DFT results

| compound | space group | system | theory | remark | formation energy [eV] |
|---|---|---|---|---|---|
| BaPd2CTe | Pmm2 | neutral C vacancy, 30-atom cell, from the pure elements | PET-OMat-S (machine-learned potential) | - | -2.2 |
| O<sub>2</sub>Zr | #68 | neutral vacancy on the oxygen sublattice, +2% biaxial (110) strain, 24-atom supercell, Zr-rich conditions | PBEsol | - | 0.8 |
| LaYAl2O6 | R32 | neutral Al vacancy, 40-atom cell, from the pure elements | SevenNet-0 (machine-learned potential) | - | 11.1 |
| PbSb2O6-type O<sub>6</sub>Sb<sub>2</sub>Sr | #162 | neutral lithium in an interstitial position, 27-atom supercell, elemental reference states | RPBE | doubtful: it includes the strain energy of another functional's geometry | -0.6 |